{"compound": "IrSi2", "space_group": "No. 64", "method": "r²SCAN", "bulk modulus [GPa]": 214}
{"compound": "Cu2PoO4", "space_group": "I41/a", "method": "r²SCAN+U+rVV10", "computed least direct gap [eV]": 1.68}
{"compound": "TeO2", "space_group": "P3221", "method": "HSE06", "computed band gap [eV]": 4.00, "experiment": "TeO2 (α, P41212): optical gap = 3.75 eV"}
{"compound": "MgZnAl4As4Te2", "space_group": "No. 31", "method": "HSE06", "computed least direct gap [eV]": 2.32}
{"compound": "Sc2ZrPb3B4", "space_group": "No. 187", "method": "r²SCAN", "energy of formation [eV/atom]": -0.60}
{"compound": "La4Sn2NF", "space_group": "Pmn21", "system": "(120) surface", "method": "r²SCAN", "remark": "on (120), with the saddle 0.32 eV below the gas", "barrier to splitting gaseous NH3 in r2SCAN [eV]": 0.00}
{"compound": "Sc4Se3SCl4", "space_group": "No. 11", "system": "(10-2) surface plane", "method": "r²SCAN+D4", "surface energy [J/m2]": 0.15}
{"compound": "Li3CuS2", "space_group": "No. 122", "system": "Ni replacing Cu (NiCu)", "method": "r²SCAN, against HSE06's band edges", "defect's donor level, below the conduction-band bottom [eV]": 2.38, "defect's acceptor level, above the valence-band top [eV]": 2.39, "defect's deepest level, from the nearer band edge [eV]": 0.96, "peak energy of the acceptor's emission [eV]": 2.09, "defect's classical barrier to capture [eV]": 3.78}